Computed values

formula  system  theory  remark  result
N-for-O substitution in amorphous In-Ga oxide with 2 In to every 1 Ga  at an O site originally bonded to Ga at 1.81 Å, In at 2.14 Å, In at 2.28 Å, Fermi level at the conduction band minimum, against ½N2 and ½O2  DD-PBE0  a learned potential made the glass; not checked against measurements, and a related check on crystals missed; one site in one model  formation energy (charge +1) 5.73 eV; formation energy (charge -1) 3.76 eV
N on O's site in amorphous InGaZnO4 (cooled at 3 K/ps)  at an O site originally bonded to Ga at 1.84 Å, In at 2.06 Å, In at 2.12 Å, Fermi level at the conduction band minimum, against ½N2 and ½O2  HSE  a learned potential made the glass; not checked against measurements, and a related check on crystals missed; a single hole may be bound too weakly; one site in one model  formation energy (charge 0) 4.57 eV
interstitial H2 molecule in amorphous In-Ga-Zn oxide (In:Ga:Zn = 5:1:6)  mean over sites beside voids, Fermi level at the conduction band minimum, against H2 gas  HSE  a learned potential made the glass; not checked against measurements  formation energy (charge 0, where H2 stays whole) 0.27 eV
interstitial H near the SiO2/4H-SiC interfaces on both polar faces  1.2 Å into the amorphous SiO2 from interface 1, the Si face, (0001), of 4H-SiC against SiO2, bonded to 1 C at charge +2, bonded to 1 Si at charge -1, Fermi level at the VBM of 4H-SiC, against H2 molecules  HSE  one site in one model; includes a wider rearrangement of the stack; not checked against measurements  formation energy (charge +2) -1.81 eV; formation energy (charge -1) 2.25 eV
F-for-O substitution in amorphous Ga-Zn oxide with 1 Ga to every 2 Zn  at an O site originally bonded to Ga at 1.87 Å, Zn at 1.99 Å, Zn at 2.20 Å, Zn at 2.21 Å, Fermi level at the conduction band minimum, against ½F2 and ½O2  HSE06 (relaxed in HSE06)  a learned potential made the glass; not checked against measurements; one site in one model  formation energy (charge +1) -0.35 eV; formation energy (charge -1) -0.38 eV
a-In-Zn-O (In:Zn = 1:5) containing an O_i defect  at a site where it rests at charge 0 as a peroxide ion, with O bonded to Zn at 1.99 Å, Zn at 2.01 Å, Zn at 2.30 Å, and O bonded to Zn at 1.96 Å, Zn at 2.05 Å, Fermi level at the conduction band minimum, against ½O2  DD-PBE0  a learned potential made the glass; not checked against measurements, and a related check on crystals missed; one site in one model  formation energy (charge 0) 0.86 eV; formation energy (charge -2) -0.50 eV
fluorine substituting for oxygen in amorphous indium gallium zinc oxide (In:Ga:Zn = 2:3:1)  at an O site originally bonded to Ga at 1.86 Å, Ga at 2.06 Å, In at 2.20 Å, In at 2.23 Å, Fermi level at the conduction band minimum, against ½F2 and ½O2  DD-PBE0  a learned potential made the glass; not checked against measurements; one site in one model  formation energy (charge +1) 0.49 eV
(O2)_i in a-InZnO (In:Zn = 1:1)  at a site beside a void where it rests at charge 0 as a triplet O2 molecule, with O bonded to no metal, and O bonded to no metal, Fermi level at the conduction band minimum, against O2 gas  HSE06 (relaxed in HSE06)  a learned potential made the glass; not checked against measurements, and a related check on crystals missed; without dispersion; one site in one model  formation energy (charge 0) 0.97 eV; formation energy (charge -1) 1.00 eV; formation energy (charge -2) 0.76 eV
SiH2OC(CH3)(CHC(CH3)(O)) adsorbed on Cu(111)  -  r2SCAN+rVV10//rev-vdW-DF2  the same calculation in rev-vdW-DF2 missed its lab check  formation energy (against CH4(g), H2O(g), SiH4(g) and H2(g)) 4.35 eV
CNH2 adsorbed on Ru(0001)  -  RPBE//rev-vdW-DF2  the same calculation in rev-vdW-DF2 missed its lab check  formation energy (against CH4(g), NH3(g) and H2(g)) 1.31 eV
fluorine substituting for oxygen in amorphous indium gallium zinc oxide (In:Ga:Zn = 4:2:3)  at an O site originally bonded to In at 2.07 Å, In at 2.10 Å, In at 2.17 Å, Fermi level at the conduction band minimum, against ½F2 and ½O2  HSE  a learned potential made the glass; not checked against measurements; one site in one model; the ion has left its site, so it's more like an interstitial near a neutral vacancy  formation energy (charge -1) 0.21 eV
CCNH2/NiSi(111) with mixed Ni/Si termination  -  rev-vdW-DF2  this method missed its lab check  formation energy (against CH4(g), NH3(g) and H2(g)) 2.81 eV
Hf(CH3O)(MeCp)2(CH3)(NH2) adsorbed on Hf/N-terminated HfN(100)  -  r2SCAN+rVV10//rev-vdW-DF2  the same calculation in rev-vdW-DF2 missed its lab check; the program warned about an electronic state; some starts fell apart, so it may be short-lived  formation energy (against Hf(s), CH4(g), H2O(g), NH3(g) and H2(g)) 9.13 eV
adsorbed CH3CNHCH on Rh(111)  -  optB88-vdW//rev-vdW-DF2  the same calculation in rev-vdW-DF2 missed its lab check  formation energy (against CH4(g), NH3(g) and H2(g)) 2.48 eV
SiF adsorbate on PtSi(011) with Si termination, indexed with axes b < a < c  -  optB88-vdW//rev-vdW-DF2  the same calculation in rev-vdW-DF2 missed its lab check  formation energy (against HF(g), SiH4(g) and H2(g)) -1.46 eV
BH2 on the (110) surface of molybdenum precovered with 1.7 (CH3)3CN species per nm²  1.75 nm² cell  rev-vdW-DF2  this method missed its lab check on clean surfaces  formation energy (against BH3(g) and H2(g)) -2.55 eV
NH2CH2CH2N/NiAl(110) with mixed Al/Ni termination  -  RPBE//rev-vdW-DF2  the same calculation in rev-vdW-DF2 missed its lab check  formation energy (against NH3(g), CH4(g) and H2(g)) 2.79 eV
V_O defect in the interface region of a-ZrO2 on a-Al2O3  5.6 Å into the amorphous ZrO2 from interface 2, at a site bonded to 3 Zr, Fermi level at the VBM of amorphous ZrO2, against O2 molecules  r²SCAN  one site in one model; not checked against measurements  formation energy (charge 0) 6.27 eV
CCO on the (111) surface of iridium precovered with 3.9 CO species per nm²  1.03 nm² cell  r2SCAN+rVV10//rev-vdW-DF2  the same calculation in rev-vdW-DF2 missed its lab check on clean surfaces  formation energy (against CH4(g), H2O(g) and H2(g)) 3.20 eV; change in adsorption energy from the clean surface (positive if weaker) 0.17 eV
CH3NC adsorbed on Al-terminated RuAl(100)  -  optB88-vdW//rev-vdW-DF2  the same calculation in rev-vdW-DF2 missed its lab check  formation energy (against CH4(g), NH3(g) and H2(g)) 2.60 eV
+2 charged peroxide defect (self-trapped holes) in amorphous indium gallium zinc oxide (In:Ga:Zn = 3:1:2)  on atoms within a few Å of an O site at the top of the valence band, originally bonded to Zn at 1.93 Å, Zn at 1.95 Å, Zn at 2.12 Å, In at 2.22 Å, Fermi level at the conduction band minimum, against the perfect film  r²SCAN  a learned potential made the glass; not checked against measurements, and a related check on crystals missed; one site in one model; the holes would rather be in the valence band  formation energy (charge +2) 2.44 eV
F interstitial in 2:1:1 (In:Ga:Zn) amorphous In-Ga-Zn oxide  at a site where it rests at charge -1 as a fluoride ion, with F bonded to In at 2.14 Å, In at 2.22 Å, Fermi level at the conduction band minimum, against ½F2  DD-PBE0  a learned potential made the glass; not checked against measurements; one site in one model  formation energy (charge -1) -3.61 eV
CCCC surface species on a NiSi2(111) slab with silicon termination  -  r2SCAN+rVV10//rev-vdW-DF2  the same calculation in rev-vdW-DF2 missed its lab check; the surface itself rearranges  formation energy (against CH4(g) and H2(g)) 9.70 eV
a-In-Zn-O (In:Zn = 1:2) containing an O_i defect  at a site where it rests at charge 0 as a peroxide ion, with O bonded to Zn at 2.04 Å, Zn at 2.05 Å, Zn at 2.11 Å, and O bonded to Zn at 2.01 Å, Zn at 2.02 Å, Fermi level at the conduction band minimum, against ½O2  r²SCAN  a learned potential made the glass; not checked against measurements, and a related check on crystals missed; one site in one model; in a larger cell the conduction band may take its electrons  formation energy (charge -2) 0.01 eV
Co(CO)* on Si-terminated CoSi2(111) precovered with 16.1 Si*/nm²  1.12 nm² cell  rev-vdW-DF2  this method missed its lab check on clean surfaces  formation energy (against Co(s), CH4(g), H2O(g) and H2(g)) 1.21 eV; change in adsorption energy from the clean surface (positive if weaker) 0.71 eV
interstitial H near the interface of Hf0.5Zr0.5O2/SiO2 on Si(001)  2.0 Å into the amorphous Hf0.5Zr0.5O2 from interface 3, the second interface of SiO2 with Hf0.5Zr0.5O2, bonded to 1 O at charge +1, bonded to 1 Hf + 1 Zr at charge -1, Fermi level at the VBM of Si, against H2 molecules  r²SCAN  one site in one model; not checked against measurements  formation energy (charge +1) 0.25 eV
near-interfacial oxygen vacancy in the SiO2/Si(111) system  2.2 Å into the amorphous SiO2 from interface 2, at a site bonded to 2 Si, Fermi level at the VBM of Si, against O2 molecules  HISS  one site in one model; probably a metastable form; not checked against measurements  formation energy (charge +2) 5.90 eV; formation energy (charge +1) 6.73 eV
CH3N(CH2)CHCHN(CH2)CH2 adsorbed on Ni-terminated δ-Ni2Si(100) (axes b < a < c)  -  RPBE//rev-vdW-DF2  the same calculation in rev-vdW-DF2 missed its lab check  formation energy (against CH4(g), NH3(g) and H2(g)) 9.00 eV
Ru(chd) adsorbed on Ru/Si-terminated CsCl-type RuSi(110)  chd: 1,3-cyclohexadiene  rev-vdW-DF2  this method missed its lab check  formation energy (against Ru(s), CH4(g) and H2(g)) 5.84 eV
nitrogen-on-oxygen substitutional defect in Ga2O3 (amorphous)  at an O site originally bonded to Ga at 1.84 Å, Ga at 1.84 Å, Ga at 1.91 Å, Fermi level at the conduction band minimum, against ½N2 and ½O2  HISS  a learned potential made the glass; not checked against measurements, and a related check on crystals missed; one site in one model; may include the glass's own relaxation  formation energy (charge +1) 7.39 eV; formation energy (charge -1) 2.35 eV
AlH(CH3) adsorbed on Al-terminated θ-CuAl2(001) precovered with 2.2 acac per nm²  1.83 nm² cell, acac: acetylacetonate  rev-vdW-DF2  this method missed its lab check on clean surfaces; the surface itself rearranges; the layer has a lower arrangement that the search missed  formation energy (against Al(s) and CH4(g)) -0.27 eV
chain-C6 adsorbed on Si-terminated C54-TiSi2(111)  chain-C6: a chain of bare carbon atoms  RPBE//rev-vdW-DF2  the same calculation in rev-vdW-DF2 missed its lab check; the surface itself rearranges  formation energy (against CH4(g) and H2(g)) 11.86 eV